Relaxed structures from a DFT study of Zr on Au's site at the coherent twin boundary on (111) in Au (Fm-3m)

They can include metastable forms, forms that only their symmetry keeps from distorting, and reference structures, such as a clean host or a free molecule. Many lattices were held, and may come from another functional. Learned potentials proposed many of the starting structures, and made any amorphous part.

A periodic cell with the fault and a point defect at one site (167 Au and 1 Zr atoms), relaxed in r2SCAN:
168
Lattice="8.7537 -5.054 0 0 10.108 0 0 0 33.4169" pbc="T T T"
Au 5.829 -3.366 2.339
Au 1.459 -0.843 2.341
Au 4.374 -0.84 2.346
Au 7.294 -0.846 2.346
Au 0 1.685 2.341
Au 2.924 1.688 2.339
Au 5.84 1.686 2.346
Au 1.46 4.208 2.346
Au 4.38 4.214 2.346
Au 7.294 4.211 2.341
Au 0 6.731 2.339
Au 2.914 6.74 2.346
Au 7.301 -4.215 4.741
Au 2.921 -1.686 4.729
Au 5.829 -1.683 4.73
Au 1.453 0.839 4.741
Au 4.382 0.848 4.73
Au 7.297 0.835 4.73
Au 0 3.372 4.729
Au 2.925 3.371 4.73
Au 5.833 3.368 4.729
Au 1.457 5.889 4.73
Au 4.372 5.902 4.73
Au 0 8.431 4.741
Au 4.376 -2.526 7.132
Au 7.3 -2.538 7.132
Zr 0 0 7.132
Au 2.906 0.002 7.132
Au 5.836 0 7.132
Au 1.454 2.516 7.132
Au 4.378 2.527 7.132
Au 7.302 2.537 7.132
Au 0 5.053 7.132
Au 2.918 5.054 7.132
Au 5.848 5.056 7.132
Au 1.451 7.591 7.132
Au 7.301 -4.215 9.523
Au 2.921 -1.686 9.534
Au 5.829 -1.683 9.534
Au 1.453 0.839 9.523
Au 4.382 0.848 9.534
Au 7.297 0.835 9.534
Au 0 3.372 9.534
Au 2.925 3.371 9.534
Au 5.833 3.368 9.534
Au 1.457 5.889 9.534
Au 4.372 5.902 9.534
Au 0 8.431 9.523
Au 5.829 -3.366 11.924
Au 1.459 -0.843 11.923
Au 4.374 -0.84 11.917
Au 7.294 -0.846 11.917
Au 0 1.685 11.923
Au 2.924 1.688 11.924
Au 5.84 1.686 11.917
Au 1.46 4.208 11.917
Au 4.38 4.214 11.917
Au 7.294 4.211 11.923
Au 0 6.731 11.924
Au 2.914 6.74 11.917
Au 4.372 -2.524 14.308
Au 7.293 -2.526 14.3
Au 0 0 14.301
Au 2.919 0.001 14.3
Au 5.836 0 14.301
Au 1.461 2.528 14.3
Au 4.382 2.53 14.308
Au 7.295 2.525 14.3
Au 0 5.048 14.308
Au 2.918 5.054 14.301
Au 5.834 5.055 14.3
Au 1.459 7.579 14.3
Au 7.295 -4.212 16.681
Au 2.915 -1.683 16.685
Au 5.836 -1.685 16.683
Au 1.459 0.842 16.681
Au 4.376 0.842 16.683
Au 7.295 0.843 16.683
Au 0 3.366 16.685
Au 2.917 3.369 16.683
Au 5.839 3.371 16.685
Au 1.459 5.897 16.683
Au 4.378 5.896 16.683
Au 0 8.424 16.681
Au 5.836 -3.369 19.066
Au 1.457 -0.841 19.067
Au 4.377 -0.843 19.064
Au 7.295 -0.842 19.064
Au 0 1.683 19.067
Au 2.918 1.685 19.066
Au 5.835 1.685 19.064
Au 1.458 4.212 19.064
Au 4.377 4.211 19.064
Au 7.296 4.213 19.067
Au 0 6.739 19.066
Au 2.918 6.739 19.064
Au 4.378 -2.528 21.448
Au 7.295 -2.526 21.446
Au 2.919 -0.001 21.446
Au 5.836 0 21.445
Au 1.458 2.528 21.446
Au 4.376 2.526 21.448
Au 7.294 2.527 21.446
Au 0 5.055 21.448
Au 2.918 5.054 21.445
Au 5.835 5.053 21.446
Au 1.46 7.581 21.446
Au 0 0 21.45
Au 7.294 -4.211 23.84
Au 2.917 -1.684 23.84
Au 5.838 -1.684 23.84
Au 1.46 0.843 23.84
Au 4.377 0.84 23.84
Au 7.293 0.844 23.84
Au 0 3.369 23.84
Au 2.916 3.37 23.84
Au 5.836 3.37 23.84
Au 1.461 5.898 23.84
Au 4.377 5.894 23.84
Au 0 8.423 23.84
Au 4.378 -2.528 26.232
Au 7.295 -2.526 26.234
Au 0 0 26.23
Au 2.919 -0.001 26.234
Au 5.836 0 26.236
Au 1.458 2.528 26.234
Au 4.376 2.526 26.232
Au 7.294 2.527 26.234
Au 0 5.055 26.232
Au 2.918 5.054 26.236
Au 5.835 5.053 26.234
Au 1.46 7.581 26.234
Au 5.836 -3.369 28.615
Au 1.457 -0.841 28.614
Au 4.377 -0.843 28.616
Au 7.295 -0.842 28.616
Au 0 1.683 28.614
Au 2.918 1.685 28.615
Au 5.835 1.685 28.616
Au 1.458 4.212 28.616
Au 4.377 4.211 28.616
Au 7.296 4.213 28.614
Au 0 6.739 28.615
Au 2.918 6.739 28.616
Au 7.295 -4.212 31
Au 2.915 -1.683 30.996
Au 5.836 -1.685 30.998
Au 1.459 0.842 31
Au 4.376 0.842 30.998
Au 7.295 0.843 30.998
Au 0 3.366 30.996
Au 2.917 3.369 30.998
Au 5.839 3.371 30.996
Au 1.459 5.897 30.998
Au 4.378 5.896 30.998
Au 0 8.424 31
Au 4.372 -2.524 33.373
Au 7.293 -2.526 33.38
Au 0 0 33.379
Au 2.919 0.001 33.38
Au 5.836 0 33.379
Au 1.461 2.528 33.38
Au 4.382 2.53 33.373
Au 7.295 2.525 33.38
Au 0 5.048 33.373
Au 2.918 5.054 33.379
Au 5.834 5.055 33.38
Au 1.459 7.579 33.38

A periodic cell with the fault and a point defect at one site (167 Au and 1 Zr atoms), relaxed in r2SCAN:
168
Lattice="8.7537 -5.054 0 0 10.108 0 0 0 33.4169" pbc="T T T"
Au 5.832 -3.366 2.347
Au 4.386 -0.848 2.338
Au 7.29 -0.841 2.347
Au 5.839 1.688 2.347
Au 1.459 4.222 2.338
Au 4.381 4.213 2.347
Au 7.286 4.206 2.338
Au 0.001 6.734 2.347
Au 2.917 6.734 2.347
Au 1.459 -0.837 2.359
Au 0.005 1.682 2.359
Au 2.913 1.682 2.359
Au 7.31 -4.211 4.738
Au 2.91 -1.672 4.738
Au 5.836 -1.685 4.737
Zr 1.459 0.842 4.742
Au 4.362 0.843 4.738
Au 7.295 0.842 4.736
Au 0.007 3.356 4.738
Au 2.911 3.356 4.738
Au 5.835 3.369 4.737
Au 1.459 5.897 4.737
Au 4.377 5.896 4.736
Au 0.008 8.436 4.738
Au 4.38 -2.529 7.137
Au 0.005 0.003 7.126
Au 2.912 0.003 7.126
Au 5.839 -0.001 7.137
Au 1.459 2.521 7.126
Au 7.292 2.525 7.137
Au 0 5.057 7.137
Au 2.918 5.057 7.137
Au 5.833 5.053 7.137
Au 7.284 -2.521 7.153
Au 4.388 2.533 7.153
Au 1.459 7.568 7.153
Au 2.921 -1.687 9.541
Au 5.833 -1.683 9.533
Au 1.459 0.842 9.534
Au 4.381 0.841 9.541
Au 7.295 0.842 9.533
Au -0.001 3.374 9.541
Au 2.919 3.374 9.541
Au 5.839 3.371 9.533
Au 8.75 3.367 9.541
Au 1.459 5.893 9.533
Au 4.377 5.896 9.533
Au 7.291 5.895 9.541
Au 5.832 -3.365 11.92
Au 1.459 -0.843 11.916
Au 4.376 -0.842 11.92
Au 7.289 -0.841 11.92
Au 0 1.685 11.916
Au 2.918 1.685 11.916
Au 5.84 1.689 11.92
Au 1.459 4.21 11.92
Au 4.383 4.213 11.92
Au 7.296 4.212 11.92
Au 0.002 6.733 11.92
Au 2.916 6.733 11.92
Au 7.295 -2.527 14.298
Au 0 0 14.3
Au 2.917 0 14.3
Au 5.834 0.002 14.302
Au 8.753 -0.003 14.302
Au 1.459 2.526 14.3
Au 4.376 2.527 14.298
Au 7.298 2.528 14.302
Au 2.919 5.051 14.302
Au 5.838 5.056 14.302
Au 1.459 7.582 14.298
Au 4.374 7.582 14.302
Au 7.296 -4.211 16.684
Au 2.917 -1.684 16.684
Au 5.836 -1.685 16.679
Au 1.459 0.842 16.681
Au 4.376 0.843 16.684
Au 7.295 0.842 16.682
Au 0 3.368 16.684
Au 2.918 3.368 16.684
Au 5.835 3.369 16.679
Au 1.459 5.897 16.679
Au 4.377 5.896 16.682
Au 0.001 8.424 16.684
Au 5.836 -3.369 19.063
Au 1.459 -0.841 19.066
Au 4.377 -0.843 19.063
Au 7.294 -0.843 19.063
Au 0.002 1.684 19.066
Au 2.916 1.684 19.066
Au 5.836 1.685 19.063
Au 1.459 4.212 19.063
Au 4.377 4.211 19.063
Au 7.294 4.211 19.063
Au 0.001 6.738 19.063
Au 2.917 6.738 19.063
Au 7.295 -2.527 21.446
Au 2.919 -0.001 21.446
Au 5.836 0.001 21.445
Au 8.753 0 21.445
Au 1.459 2.529 21.446
Au 4.376 2.527 21.446
Au 7.296 2.526 21.445
Au 2.919 5.054 21.445
Au 5.835 5.055 21.445
Au 8.752 5.053 21.446
Au 1.459 7.582 21.446
Au 4.376 7.58 21.445
Au 2.919 -1.685 23.839
Au 5.837 -1.685 23.837
Au 1.459 0.842 23.833
Au 4.378 0.841 23.839
Au 7.295 0.842 23.841
Au 0 3.371 23.839
Au 2.918 3.371 23.839
Au 5.835 3.369 23.837
Au 8.753 3.369 23.839
Au 1.459 5.897 23.837
Au 4.377 5.896 23.841
Au 7.294 5.895 23.839
Au 4.378 -2.526 26.232
Au 7.295 -2.527 26.23
Au 0.002 0.001 26.229
Au 2.916 0.001 26.229
Au 5.836 -0.001 26.232
Au 1.459 2.524 26.229
Au 4.376 2.527 26.23
Au 7.294 2.528 26.232
Au 0.001 5.054 26.232
Au 2.917 5.054 26.232
Au 5.836 5.053 26.232
Au 1.459 7.582 26.23
Au 5.837 -3.37 28.612
Au 1.459 -0.842 28.616
Au 4.373 -0.84 28.61
Au 7.296 -0.843 28.612
Au 0 1.684 28.616
Au 2.918 1.684 28.616
Au 5.835 1.684 28.612
Au 1.459 4.207 28.61
Au 4.376 4.211 28.612
Au 7.298 4.214 28.61
Au 0 6.74 28.612
Au 2.918 6.74 28.612
Au 7.294 -4.21 30.997
Au 5.83 -1.681 30.986
Au 8.752 -1.684 30.997
Au 1.459 0.842 30.995
Au 4.378 0.844 30.997
Au 7.295 0.842 30.992
Au 2.92 3.37 30.997
Au 5.842 3.373 30.986
Au 1.459 5.889 30.986
Au 4.377 5.896 30.992
Au 0 8.422 30.997
Au 2.917 8.422 30.997
Au 7.286 -2.522 33.371
Au 0.001 0.001 33.376
Au 2.917 0.001 33.376
Au 5.834 0.004 33.376
Au 8.752 -0.004 33.376
Au 1.459 2.526 33.376
Au 4.385 2.532 33.371
Au 7.299 2.527 33.376
Au 2.92 5.05 33.376
Au 5.838 5.058 33.376
Au 1.459 7.571 33.371
Au 4.373 7.581 33.376

A periodic cell with the fault and a point defect at one site (167 Au and 1 Zr atoms), relaxed in r2SCAN:
168
Lattice="8.7537 -5.054 0 0 10.108 0 0 0 33.4169" pbc="T T T"
Au 5.836 -3.369 2.353
Au 1.466 -0.83 2.353
Au 4.37 -0.83 2.353
Au 7.295 -0.842 2.353
Au 0.014 1.685 2.353
Zr 2.918 1.685 2.354
Au 5.822 1.685 2.353
Au 1.466 4.2 2.353
Au 4.37 4.2 2.353
Au 7.295 4.212 2.353
Au 0 6.739 2.353
Au 2.918 6.739 2.353
Au 5.841 -1.687 4.743
Au 1.462 0.844 4.732
Au 4.374 0.844 4.732
Au 7.299 0.839 4.743
Au 2.918 3.366 4.732
Au 8.749 3.367 4.743
Au 1.459 5.902 4.743
Au 4.376 5.902 4.743
Au 7.29 5.893 4.743
Au 8.745 -1.68 4.752
Au 5.844 3.374 4.752
Au 2.918 8.414 4.752
Au 4.378 -2.524 7.142
Au 7.297 -2.53 7.142
Au 2.918 0.003 7.141
Au 5.844 -0.005 7.146
Au 1.462 2.525 7.141
Au 4.374 2.525 7.141
Au 7.293 2.524 7.142
Au 8.746 5.049 7.146
Au 0.003 5.053 7.142
Au 2.918 5.063 7.146
Au 5.832 5.053 7.142
Au 1.458 7.584 7.142
Au 5.837 -1.687 9.538
Au 8.752 -1.684 9.534
Au 1.458 0.842 9.533
Au 4.377 0.842 9.533
Au 7.298 0.843 9.538
Au 2.918 3.37 9.533
Au 5.837 3.37 9.534
Au 8.753 3.367 9.538
Au 1.457 5.898 9.538
Au 4.379 5.898 9.538
Au 7.292 5.897 9.538
Au 2.918 8.422 9.534
Au 5.836 -3.369 11.924
Au 1.459 -0.842 11.915
Au 4.376 -0.842 11.915
Au 7.294 -0.842 11.916
Au 0.001 1.685 11.915
Au 2.918 1.685 11.915
Au 5.835 1.685 11.915
Au 1.459 4.211 11.915
Au 4.377 4.211 11.915
Au 7.295 4.212 11.916
Au 0 6.739 11.924
Au 2.918 6.738 11.916
Au 4.376 -2.526 14.299
Au 7.296 -2.527 14.299
Au 0.001 0.001 14.299
Au 2.918 0.001 14.3
Au 5.835 0.001 14.299
Au 1.46 2.526 14.3
Au 4.376 2.526 14.3
Au 7.293 2.527 14.299
Au 0.001 5.052 14.299
Au 2.918 5.053 14.299
Au 5.835 5.052 14.299
Au 1.46 7.582 14.299
Au 7.295 -4.211 16.679
Au 5.835 -1.685 16.679
Au 8.753 -1.684 16.682
Au 1.459 0.843 16.681
Au 4.377 0.843 16.681
Au 7.294 0.843 16.679
Au 2.918 3.369 16.681
Au 5.837 3.37 16.682
Au 1.459 5.896 16.679
Au 4.377 5.896 16.679
Au 0 8.423 16.679
Au 2.918 8.422 16.682
Au 5.836 -3.369 19.062
Au 1.458 -0.842 19.062
Au 4.378 -0.842 19.062
Au 7.295 -0.842 19.062
Au 0 1.684 19.062
Au 2.918 1.685 19.062
Au 5.836 1.684 19.062
Au 1.459 4.212 19.062
Au 4.377 4.212 19.062
Au 7.295 4.212 19.062
Au 0 6.739 19.062
Au 2.918 6.739 19.062
Au 4.377 -2.527 21.444
Au 7.295 -2.527 21.444
Au 0 0 21.444
Au 2.918 0.001 21.442
Au 5.836 0 21.444
Au 1.46 2.527 21.442
Au 4.376 2.527 21.442
Au 7.295 2.527 21.444
Au 0 5.054 21.444
Au 2.918 5.054 21.444
Au 5.836 5.054 21.444
Au 1.459 7.581 21.444
Au 7.295 -4.213 23.837
Au 2.918 -1.685 23.836
Au 5.837 -1.684 23.837
Au 1.461 0.844 23.835
Au 4.375 0.844 23.835
Au 7.295 0.841 23.837
Au 0 3.369 23.836
Au 2.918 3.367 23.835
Au 5.836 3.369 23.836
Au 1.46 5.897 23.837
Au 4.376 5.897 23.837
Au -0.001 8.424 23.837
Au 4.377 -2.526 26.229
Au 7.296 -2.528 26.229
Au 0.003 0.002 26.226
Au 2.918 0 26.232
Au 5.833 0.002 26.226
Au 1.459 2.527 26.232
Au 4.377 2.527 26.232
Au 7.294 2.526 26.229
Au 0.001 5.054 26.229
Au 2.918 5.05 26.226
Au 5.835 5.054 26.229
Au 1.459 7.582 26.229
Au 5.836 -3.369 28.609
Au 8.753 -3.368 28.613
Au 4.376 -0.844 28.613
Au 7.289 -0.839 28.602
Au 2.918 1.685 28.611
Au 5.837 1.686 28.613
Au 1.457 4.212 28.613
Au 4.378 4.212 28.613
Au 7.301 4.215 28.602
Au 0 6.739 28.609
Au 2.918 6.732 28.602
Au 1.459 9.264 28.613
Au 7.297 -4.209 30.993
Au 5.832 -1.685 30.993
Au 8.746 -1.68 30.987
Au 1.46 0.843 30.992
Au 4.376 0.843 30.992
Au 7.293 0.845 30.993
Au 2.918 3.368 30.992
Au 5.844 3.374 30.987
Au 1.457 5.893 30.993
Au 4.379 5.893 30.993
Au 0.004 8.423 30.993
Au 2.918 8.414 30.987
Au 7.291 -2.524 33.379
Au 2.918 0.005 33.39
Au 5.845 -0.005 33.37
Au 8.749 0.002 33.379
Au 1.463 2.525 33.39
Au 4.373 2.525 33.39
Au 7.299 2.53 33.379
Au 8.745 5.049 33.37
Au 2.918 5.064 33.37
Au 5.84 5.056 33.379
Au 1.46 7.576 33.379
Au 4.376 7.576 33.379

A periodic cell with the fault and a point defect at one site (167 Au and 1 Zr atoms), relaxed in r2SCAN:
168
Lattice="8.7537 -5.054 0 0 10.108 0 0 0 33.4169" pbc="T T T"
Au 1.456 -0.84 2.346
Au 0 1.681 2.346
Au 7.298 4.213 2.346
Au 5.827 -3.364 2.364
Au 4.38 -0.845 2.356
Au 7.295 -0.838 2.356
Au 2.926 1.69 2.364
Au 5.832 1.683 2.356
Au 1.459 4.216 2.356
Au 4.373 4.209 2.356
Au 0 6.729 2.364
Au 2.922 6.737 2.356
Au 7.296 -4.212 4.739
Au 2.926 -1.689 4.744
Au 5.84 -1.684 4.74
Au 1.458 0.842 4.739
Au 4.375 0.839 4.74
Au 7.293 0.846 4.74
Au 0 3.379 4.744
Au 2.914 3.37 4.74
Au 5.828 3.365 4.744
Au 1.461 5.9 4.74
Au 4.379 5.893 4.74
Au 0 8.424 4.739
Au 4.384 -2.531 7.139
Au 7.297 -2.525 7.128
Au 0 0 7.13
Au 2.919 -0.002 7.128
Au 5.836 0 7.135
Au 1.457 2.529 7.128
Au 4.369 2.523 7.139
Au 7.292 2.528 7.128
Au 0 5.063 7.139
Au 2.918 5.054 7.135
Au 5.835 5.052 7.128
Au 1.461 7.582 7.128
Au 7.296 -4.212 9.521
Au 2.918 -1.685 9.522
Au 5.839 -1.685 9.527
Au 1.458 0.842 9.521
Au 4.375 0.84 9.527
Au 7.294 0.845 9.527
Au 0 3.37 9.522
Au 2.915 3.369 9.527
Au 5.836 3.369 9.522
Au 1.46 5.899 9.527
Au 4.379 5.894 9.527
Au 0 8.424 9.521
Au 5.837 -3.37 11.909
Au 1.458 -0.842 11.907
Au 4.376 -0.844 11.908
Au 7.297 -0.842 11.908
Au 0 1.683 11.907
Au 2.917 1.684 11.909
Au 5.835 1.686 11.908
Au 1.457 4.212 11.908
Au 4.378 4.21 11.908
Au 7.296 4.212 11.907
Au 0 6.74 11.909
Au 2.919 6.74 11.908
Au 4.377 -2.527 14.296
Au 7.295 -2.526 14.292
Au 0 0 14.295
Au 2.918 0 14.292
Au 5.836 0 14.289
Au 1.459 2.528 14.292
Au 4.377 2.527 14.296
Au 7.294 2.527 14.292
Au 0 5.054 14.296
Au 2.918 5.054 14.289
Au 5.835 5.054 14.292
Au 1.459 7.581 14.292
Au 7.294 -4.211 16.678
Au 2.917 -1.684 16.678
Au 5.837 -1.684 16.678
Au 1.459 0.843 16.678
Au 4.377 0.841 16.678
Au 7.293 0.843 16.678
Au 0 3.368 16.678
Au 2.917 3.37 16.678
Au 5.837 3.37 16.678
Au 1.461 5.897 16.678
Au 4.377 5.895 16.678
Au 0 8.423 16.678
Au 5.834 -3.368 19.062
Au 1.458 -0.842 19.063
Au 4.376 -0.842 19.065
Au 7.295 -0.843 19.065
Au 0 1.683 19.063
Au 2.92 1.686 19.062
Au 5.836 1.685 19.065
Au 1.459 4.211 19.065
Au 4.377 4.212 19.065
Au 7.296 4.212 19.063
Au 0 6.736 19.062
Au 2.918 6.739 19.065
Au 4.376 -2.527 21.449
Au 7.294 -2.528 21.447
Au 0 0 21.45
Au 2.917 0.001 21.447
Au 5.836 0 21.449
Au 1.459 2.526 21.447
Au 4.377 2.527 21.449
Au 7.296 2.527 21.447
Au 0 5.053 21.449
Au 2.918 5.054 21.449
Au 5.837 5.055 21.447
Au 1.458 7.581 21.447
Au 7.295 -4.212 23.846
Au 2.914 -1.682 23.841
Au 5.836 -1.685 23.842
Au 1.459 0.842 23.846
Au 4.376 0.843 23.842
Au 7.296 0.843 23.842
Au 0 3.365 23.841
Au 2.918 3.369 23.842
Au 5.84 3.372 23.841
Au 1.458 5.897 23.842
Au 4.377 5.897 23.842
Au 0 8.424 23.846
Au 4.371 -2.523 26.228
Au 7.293 -2.527 26.238
Au 0 0 26.236
Au 2.919 0.002 26.238
Au 5.836 0 26.234
Au 1.461 2.527 26.238
Au 4.383 2.531 26.228
Au 7.296 2.525 26.238
Au 0 5.047 26.228
Au 2.918 5.054 26.234
Au 5.835 5.055 26.238
Au 1.458 7.579 26.238
Au 5.828 -3.365 28.611
Au 1.458 -0.842 28.616
Au 4.375 -0.839 28.616
Au 7.293 -0.846 28.616
Au 0 1.684 28.616
Au 2.926 1.689 28.611
Au 5.84 1.685 28.616
Au 1.461 4.208 28.616
Au 4.379 4.215 28.616
Au 7.296 4.212 28.616
Au 0 6.729 28.611
Au 2.914 6.739 28.616
Au 7.298 -4.214 31.01
Au 2.926 -1.689 30.992
Au 5.832 -1.683 31
Au 1.456 0.84 31.01
Au 4.38 0.845 31
Au 7.295 0.838 31
Au 0 3.379 30.992
Au 2.922 3.371 31
Au 5.828 3.365 30.992
Au 1.459 5.892 31
Au 4.374 5.899 31
Au 0 8.427 31.01
Au 4.377 -2.527 33.386
Au 7.301 -2.538 33.386
Zr 0 0 33.387
Au 2.905 0 33.386
Au 5.836 0 33.386
Au 1.452 2.516 33.386
Au 4.377 2.527 33.386
Au 7.301 2.538 33.386
Au 0 5.054 33.386
Au 2.918 5.054 33.386
Au 5.849 5.054 33.386
Au 1.453 7.592 33.386
